| formula | symmetry | case | theory | remark | result | measured |
|---|---|---|---|---|---|---|
| TeF4 | P212121 | - | LDA | - | orientationally averaged effective hole mass (harmonic average) 0.690 m_0 | - |
| β-GaSe | P63/mmc | +1.6% isotropic strain within the (0001) plane | PBE+D3(BJ) | - | length of lattice vector a 3.830 angstrom; lattice parameter c 15.80 angstrom; density 4.921 g/cm³; mean NN distance 2.470 angstrom; minimum distance from Ga to its nearest neighbors 2.447 angstrom; distance from gallium to the furthest atom in its first coordination sphere 2.494 angstrom | unstrained GaSe (hexagonal, P63/mmc): density 5.03 g/cm³; unstrained GaSe (β, P63/mmc): a = 3.75 Å |
| Mg7SeSTe5 | Cm | - | PET-MAD-S 1.6 (machine-learned potential) | - | B_0 39 GPa | - |
| BaSc2ZrS4 | C2/m | +1.5% isotropic strain within the (001) plane | TPSS | - | DOS near E_F (about ±0.2 eV) 0.429 states/eV per atom | - |
| TiW | Cmmm | -3% isotropic strain within the (001) plane | EAM (force field) | - | elastic strain energy 39.02 meV atom⁻¹; direction-averaged in-plane stress σ_ip (positive for tension) -13.17 GPa | - |
| GaAlNAs | P3m1 | +2% isotropic strain within the (0001) plane | PBEsol | - | length of lattice vector a 3.632 angstrom; lattice parameter c 5.924 angstrom; density 4.554 g/cm³; mean NN distance 2.071 angstrom; minimum distance from Ga to its nearest neighbors 2.159 angstrom; distance from gallium to the furthest atom in its first coordination sphere 2.159 angstrom | - |
| In2SeS | P-6m2 | +1% biaxial strain in the (0001) plane | r²SCAN+D3(BJ) | - | computed energy band gap 0.8 eV | - |
| MoZrS4 | Cmmm | - | PBEsol+SOC | doubtful: it includes the strain energy of another functional's geometry | enthalpy of formation -0.9 eV/atom | - |